Calculated properties

rev-vdW-DF2 gives CH3OH(ads) → CH2OH(ads) + H(ads) on MeCp-covered Ir(211) (1.6 MeCp/nm²) (lateral cell area: 1.82 nm²) (remark: this method missed its lab check on clean surfaces' barriers; any barrier to entering the layer is left out) an Ea,app (from the gas-phase reactant) of -0.19 eV.

optB88-vdW//rev-vdW-DF2 gives the loss of one H atom from adsorbed HCOOH to the Ru(0001) surface, leaving HCOO* and H*, at an oxygen precoverage of 5.9 atoms per nm² (lateral cell area: 1.02 nm²) (remark: the same calculation in rev-vdW-DF2 missed its lab check on clean surfaces' barriers; any barrier to entering the layer is left out) an Ea,app (from the gas-phase reactant) of -0.47 eV.

optB88-vdW//rev-vdW-DF2 predicts that SiI3N(C(CH3)(NCH(CH3)2))(CH(CH3)2)* decomposition to SiI3* and iPr-amd* on CoSi2(110) with Co/Si termination (iPr-amd: N,N'-diisopropylacetamidinate) (remark: the same calculation in rev-vdW-DF2 missed its lab check) has an Ea,app (from the gas-phase reactant) of 0.20 eV.

rev-vdW-DF2 predicts that the reaction HCOOH* → HCOO* + H* on Mo(321) precovered with 10.8 F per nm² (1.11 nm² cell) (remark: this method missed its lab check on clean surfaces' barriers; any barrier to entering the layer is left out) has an Ea,app (from the gas-phase reactant) of 0.06 eV.